hydroxylated monoclinic HfO<sub>2</sub>(-111) surface with 2.3 terminal and 2.3 bridging OH groups per nm², reaction Ru(tmm)(CO)3 → Ru(tmm)(CO)2* + CO (Ru(tmm)(CO)3 = tricarbonyl(trimethylenemethane)ruthenium) at a full inhibitor layer of (dimethylamino)trimethylsilane (bound by SiMe3(NMe2) + H* → SiC3H9* + C2H7N; 3.1 per nm²), in-plane cell area 1.31 nm², pressure of the gas 10 Pa by transition-state theory on rev-vdW-DF2//r2SCAN+rVV10 (remark: not checked against measurements; from a constrained structure, not a true saddle; the final products' energy is unknown; with estimated vibrations) -> log10 of the net rate per site in s⁻¹ at 150 °C, for this reaction in the absence of competing ones -56.6, log10 of the net rate per site in s⁻¹ at 250 °C, for this reaction in the absence of competing ones -45.9, log10 of the net rate per site in s⁻¹ at 350 °C, for this reaction in the absence of competing ones -38.7
bare TiN(100), reaction Ru(EtCp)(NC4H4) → Ru(EtCp)* + NC4H4* (Ru(EtCp)(NC4H4) = (ethylcyclopentadienyl)(pyrrolyl)ruthenium) at a full inhibitor layer of acetic acid (bound by AcOH → C2H3O2* + ½ H2; 5.6 per nm²), 1.78 nm² cell, gas at 10 Pa by transition-state theory on optB88-vdW//r2SCAN+rVV10 (remark: not checked against measurements; a surface atom is drawn up, over an unknown barrier; from a constrained structure, not a true saddle; its electronic state is in doubt; the final products' energy is unknown; the inhibitors move aside, over an unknown barrier; with estimated vibrations) -> log10 of the net rate per site in s⁻¹ at 150 °C, for this reaction in the absence of competing ones -62.6, log10 of the net rate per site in s⁻¹ at 250 °C, for this reaction in the absence of competing ones -50.9, log10 of the net rate per site in s⁻¹ at 350 °C, for this reaction in the absence of competing ones -42.9
bare Cu(111), reaction RuO4 → RuO4* (between the inhibitors) at a full inhibitor layer of octylphosphonic acid (bound by OctPO3H2 → PC8H18O3* + ½ H2; 5.4 per nm²), less one molecule per cell,, 1.48 nm² cell, gas at 10 Pa by transition-state theory on rev-vdW-DF2//r2SCAN+rVV10 (remark: not checked against measurements; from a constrained structure, not a true saddle; the inhibitors move aside, over an unknown barrier; the reference layer relaxed to a lower form; the top may be a constrained point on the way into the layer; with estimated vibrations) -> log10 of the net rate per site in s⁻¹ at 150 °C, for this reaction in the absence of competing ones -1.5, log10 of the net rate per site in s⁻¹ at 250 °C, for this reaction in the absence of competing ones -1.1, log10 of the net rate per site in s⁻¹ at 350 °C, for this reaction in the absence of competing ones -0.9
amorphous SiO2 with 4.1 OH per nm², reaction O-H* + HfCl4 → O-HfCl3* + HCl at a full inhibitor layer of (dimethylamino)dimethyl(octyl)silane (bound by SiMe2(nOct)(NMe2) + H* → SiC10H23* + C2H7N; 2.8 per nm²), less one molecule per cell,, 1.45 nm² cell, gas at 10 Pa by transition-state theory on ωB97M-V//r2SCAN+rVV10 (remark: not checked against measurements; an unconfirmed saddle; one patch of a glass that a learned potential made; the reference layer relaxed to a lower form; the separated products may be too high; the slab has a lower form; with estimated vibrations) -> log10 of the net rate per site in s⁻¹ at 150 °C, for this reaction in the absence of competing ones 2.2, log10 of the net rate per site in s⁻¹ at 250 °C, for this reaction in the absence of competing ones 1.8, log10 of the net rate per site in s⁻¹ at 350 °C, for this reaction in the absence of competing ones 1.4
bare Ru(0001) slab, reaction Hf(NMe2)4 → C8H23HfN4* + H* (by C-H scission; Hf(NMe2)4 = tetrakis(dimethylamido)hafnium) at a full inhibitor layer of diethyl disulfide (bound by Et2S2 → 2 C2H5S*; 2.5 per nm²), in-plane cell area 1.57 nm², pressure of the gas 10 Pa by transition-state theory on optB88-vdW//r2SCAN+rVV10 (remark: not checked against measurements; assumes that the H is carried off; the inhibitors move aside, over an unknown barrier; with estimated vibrations) -> log10 of the net rate per site in s⁻¹ at 150 °C, for this reaction in the absence of competing ones -9.4, log10 of the net rate per site in s⁻¹ at 250 °C, for this reaction in the absence of competing ones -8.9, log10 of the net rate per site in s⁻¹ at 350 °C, for this reaction in the absence of competing ones -8.5
bare W(110) slab, reaction Mo(cht)(CO)3 → C10H7MoO3* + H* (by C-H scission; Mo(cht)(CO)3 = tricarbonyl(cycloheptatriene)molybdenum) at a full inhibitor layer of butylphosphonic acid (bound by BuPO3H2 → PC4H10O3* + ½ H2; 5.4 per nm²), in-plane cell area 1.48 nm², pressure of the gas 10 Pa by transition-state theory on optB88-vdW//r2SCAN+rVV10 (remark: not checked against measurements; a surface atom is drawn up, over an unknown barrier; from a constrained structure, not a true saddle; the final products' energy is unknown; the inhibitors move aside, over an unknown barrier; with estimated vibrations) -> log10 of the net rate per site in s⁻¹ at 150 °C, for this reaction in the absence of competing ones -106.9, log10 of the net rate per site in s⁻¹ at 250 °C, for this reaction in the absence of competing ones -87.4, log10 of the net rate per site in s⁻¹ at 350 °C, for this reaction in the absence of competing ones -74.1